First-principles data

r²SCAN+rVV10 gives an inhibitor layer of benzaldehyde (bound by benzaldehyde → C7H5O* + ½ H2) on pristine Ru(0001) (A = 1.57 nm² per cell) (remark: this method missed its lab check on layers' densities and losses) a differential adsorption reaction energy per molecule, 0 → 0.6 molecules/nm² (negative = exothermic) of -3.29 eV, a differential adsorption reaction energy per molecule, 0.6 → 1.3 molecules/nm² (negative = exothermic) of -3.29 eV, a differential adsorption reaction energy per molecule, 1.3 → 1.9 molecules/nm² (negative = exothermic) of -3.22 eV, a differential adsorption reaction energy per molecule, 1.9 → 2.5 molecules/nm² (negative = exothermic) of -1.44 eV and a differential adsorption reaction energy per molecule, 2.5 → 3.2 molecules/nm² (negative = exothermic) of 0.05 eV.
r2SCAN gives H interstitial in low-density amorphous InGaZnO4 (4.75 g/cm³) (168-atom cell, configuration 1, Fermi energy at the conduction band edge, ½H2 reference) (remark: a learned potential made the glass; not checked against measurements; includes a lasting rearrangement of the glass) a most-stable-site formation energy (charge -1, OH plus two adjacent trapped electrons) of -0.13 eV.
r²SCAN-D4/SMD//B3LYP-D4 gives the wet-etch step in which aqueous OH⁻ cleaves the SiC or SiCO model cluster Si(CH2SiH3)(OH)2-CH2SiH3 at the Si-C bond (3 additional explicit H₂O, etchant at 1 mol L⁻¹, associative reaction path) (remark: this method missed its lab check; the change with temperature is unreliable) a log10(k_Eyring/s⁻¹) per bond at 80 °C with 1 mol/L etchant of -4.2.
transition-state theory on r²SCAN+rVV10 gives MoO2Cl2 adsorbed on a full inhibitor layer of (dimethylamino)trimethylsilane (bound by SiMe3(NMe2) → SiC5H14N* + ½ H2; 2.0 per nm²), less one molecule per cell, on bare Mo(110) (1.54 nm² cell) (remark: not checked against measurements; with estimated vibrations) an Arrhenius activation energy of molecular desorption at 400 °C of 5.46 eV, a log10(ν_des / s⁻¹) for desorption of the intact molecule at 400 °C of 18.2, a log10 of the rate coefficient for molecular desorption in s⁻¹ at 250 °C of -34.4, a log10 of the rate coefficient for molecular desorption in s⁻¹ at 400 °C of -22.7 and a log10 of the rate coefficient for molecular desorption in s⁻¹ at 550 °C of -15.3.